First-principles data

Q: What does DFT (r2SCAN) give for MnCoGe (Ima2)?
A: The compression modulus is 148 GPa.

Q: What does DFT (r2SCAN) give for intermetallic Pb8Bi (I4/mmm)?
A: The shear modulus of elasticity is 9 GPa and the E-modulus is 26 GPa.

Task: estimate the Boltzmann equation in r2SCAN+rVV10 result for GaGe2SbTe6 (P312).
Answer: off-diagonal share of the lattice thermal conductivity at room temperature from r2SCAN Boltzmann transport 11.00 %, κ_L anisotropy (max/min) at room temperature from the r²SCAN phonon BTE 2.25, smallest eigenvalue of the κ_L tensor at room temperature (r2SCAN-BTE) 0.68 W m-1 K-1, average phonon linewidth-to-frequency ratio at room temperature from the Boltzmann transport equation with r2SCAN 4.50 % and lattice thermal conductivity (κ_xx + κ_yy + κ_zz)/3 at room temperature (r2SCAN, BTE) 1.25 W m-1 K-1

Q: What does DFT (r2SCAN) give for the (210) surface of LiBaO (P4/nmm)?
A: The surface energy is 0.45 J/m2.

Q: What does DFT (r2SCAN) give for intermetallic VNiPt2 (Pmmn)?
A: The shear modulus of elasticity is 96 GPa and the E-modulus is 256 GPa.

Task: estimate the optB86b-vdW result for Ge5S18 (P2).
Answer: average volume per atom 25.3 Å^3/atom

Q: What does DFT (r2SCAN) give for Ba2InTaO6 (Fm-3m)?
A: The heat of formation is -2.98 eV per atom.

Task: estimate the r2SCAN+rVV10 result for terbium hafnium sulfide (Tb3HfS6) (P21/m).
Answer: largest principal plasma frequency 1.83 eV and ratio of the largest to the intermediate principal plasma frequency 1.5

Task: estimate the r2SCAN+rVV10, for the best-conducting or the mean polarisation result for K3C4S (P3m1).
Answer: lowest plasmon energy ħω_p (highest-conductivity or averaged polarization) 1.78 eV

Q: What does phonons at Γ and the response to a field (r2SCAN) give for silver copper scandium selenide (AgCu2Sc3Se6) (C2/m)?
A: The total (electronic + ionic) dielectric constant passed to AMSET is 20.3 and the effective phonon energy for polar optical scattering is 28 meV.

Task: estimate the DFT (r2SCAN) result for K2SrBeI4Br2 (Cmc21).
Answer: compression modulus 13 GPa

Task: estimate the hybrid DFT (HSE06) result for Y4O5S (P-3m1).
Answer: calculated band gap 4.24 eV

Task: estimate the DFT (r2SCAN) result for CaSc3CO3 (I4132).
Answer: average volume per atom 12.0 Å^3/atom

Task: estimate the G₀W₀@r2SCAN result for barium scandium hafnium oxide (Ba2ScHfO6) (Fm-3m).
Answer: reduction in band dispersion at E_F by G₀W₀ corrections to r²SCAN 5 %, r2SCAN+G0W0 occupied QP bandwidth 4.23 eV and Z(E_F) from r2SCAN-based G0W0 0.46

Q: What does DFT (r2SCAN) give for yttrium zirconium oxide (Y3ZrO) (Pm-3m)?
A: The net magnetization is 0.00 μB per atom.

Task: estimate the DFT (r2SCAN) result for LiSiON (Pca21).
Answer: net magnetization 0.00 μB per atom